crystal, case, functional, remark, stable charge across the gap of amorphous InGa3Zn2O8 [e]
interstitial Ga near the interface of amorphous Al2O3 on amorphous InGa3Zn2O8, "6.7 Å into the amorphous InGa3Zn2O8 from interface 1, bonded to 5 O at charge +3", r2SCAN, one site in one model; shallow levels aren't counted; includes a wider rearrangement of the stack; the defect moves or rebonds away from this site, 3